Calculated properties

NaZnBi (space group P4/nmm), temperature: 750, phases: both by r²SCAN => volume of the crystal at 750 K, by ab initio dynamics 28.14 Å³ per atom